Simulation summary

Ni2Zn3Si (No. 227), geometry optimized at the r²SCAN level
functional: r2SCAN + Boltzmann transport with a constant mean free path
remark: this method missed its lab check
ordinary weak-field Hall coefficient at 295 K (negative if electron-like): 2.19 ×10⁻¹⁰ m³/C